Task: estimate the DFT (r2SCAN) result for hexagonal ordered Si0.5Ge0.5 (P-6m2) (+0.8% [11-20] uniaxial strain).
Answer: computed smallest direct gap 0.373 eV

Task: estimate the GW (G0W0@PBE) result for tetragonal Ga3P2As (I-4m2).
Answer: computed band gap 1.9 eV

Task: estimate the DFT-PBE result for Sr2TiHfO6 (I4/m).
Answer: energy of formation -3.2 eV/atom

Task: estimate the DFT (r2SCAN) result for Mo2SiGe3 (Pm) (+3% biaxial strain in the (001) plane).
Answer: longest distance from Si to its first shell of neighbours 3.089 Å and strain normal to the (001) plane -1.373 %